Computed values

Formula	Symmetry	Theory	Result	lab value
hexagonal RbFeO$_{2}$ (rubidium ferrite)	P6$_{3}$22	r²SCAN+U	magnetic moment 0.00 μB per atom	-
monoclinic SmAlSF$_{4}$	C2/m	r²SCAN+rVV10	volume 13.8 Å³ per atom	-
orthorhombic Ge$_{3}$N$_{4}$ (germanium nitride)	Cmcm	r2SCAN	formation energy 0.42 eV per atom	Ge3N4 (phase not stated): formation enthalpy = -15.7 kcal/mol (298 K)
monoclinic Ni-Sn compound Ni$_{3}$Sn$_{4}$	C2/m	r2SCAN	formation energy -0.17 eV per atom	formation enthalpy = -168 kJ/mol, or -0.249 eV/atom (298 K)
hexagonal Mn-Al compound MnAl$_{5}$	P$\bar{6}$2m	r2SCAN	largest atomic moment 2.89 μB; magnetisation 0.00 T; size of the spin polarisation at Fermi level 0.00 %; lead of parallel spins over the best other order -199 meV per magnetic atom	-
monoclinic Sn(PO$_{4}$)Cl	C2/c	r2SCAN	density 4.00 g/cm³; energy above competing phases 44 meV/atom; cohesive energy 4.71 eV/atom	-
tetragonal platinum germanide Pt$_{4}$Ge	P$\bar{4}$m2	r2SCAN	volume 15.9 Å³ per atom	-
LiTlBr4	P21/c	DD-r²SCANH with spin-orbit coupling	excess of the least direct gap over the band gap by DD-r2SCANH 0.00 eV	-